PBEsol on HSE06 geometries gives N on O's site next to a vacancy of O in MgO in Fm-3m (charge +2, spin 1/2, about C2 symmetry, nucleus: Mg with 4 O at 1.96 to 2.09 Å and 1 N at 2.07 Å, 2.07 Å from the atom with the most spin, mean of 2 alike) a ²⁵Mg quadrupolar coupling constant C_Q of -9.08 MHz and an atomic spin population (Voronoi partitioning) of -0.008 electrons.
PBEsol on HSE06 geometries predicts that the Mg(Al)–B(Al) complex in wurtzite aluminum nitride in P6₃mc, #186 (charge +1, spin 1, about Cs symmetry, nucleus: Mg with 4 N at 1.99 to 2.35 Å, part of the defect, 2.88 Å from the atom with the most spin) has a ²⁵Mg quadrupolar coupling constant C_Q of 18.4 MHz and an atomic spin population (Voronoi partitioning) of 0.018 electrons.
r2SCAN on HSE06 geometries predicts that the Nb(Zr)–Mg(Zr) complex in monoclinic zirconium oxide (charge -2, spin 1/2, about C1 symmetry, nucleus: Mg with 6 O at 2.04 to 2.28 Å, part of the defect, 3.16 Å from the atom with the most spin) has a ²⁵Mg quadrupolar coupling constant C_Q of 3.62 MHz and an atomic spin population (Voronoi partitioning) of 0.001 electrons.
PBEsol on HSE06 geometries gives the Si(Al)–Mg(Al) complex in alpha-aluminium oxide in R3̄c, #167 (charge -1, spin 1/2, about C1 symmetry, nucleus: Mg with 6 O at 1.94 to 2.09 Å, part of the defect, 3.11 Å from the atom with the most spin) (remark: this charge is never the stable one) a ²⁵Mg quadrupolar coupling constant C_Q of 3.32 MHz and an atomic spin population (Voronoi partitioning) of 0.001 electrons.
HSE06 hybrid DFT gives the Mg(Si)–Ga(Si) complex in 4H-silicon carbide (4H polytype, charge -1, spin 1, on the hexagonal site of Si and the quasi-cubic site of Si, about C1 symmetry, nucleus: Mg with 4 C at 2.06 to 2.16 Å, part of the defect, 2.11 Å from the atom with the most spin) (remark: the ground state is unsure) a ²⁵Mg quadrupolar coupling constant C_Q of -13.9 MHz, a η_Q of 0.43, an atomic spin population (Voronoi partitioning) of 0.108 electrons, a N_s↑ − N_s↓ in the atom's PAW sphere of -0.004 electrons, a net p-electron spin within the atom's projector augmented-wave sphere of 0.036 electrons and an atomic d spin population ρ_d (PAW sphere) of 0.013 electrons.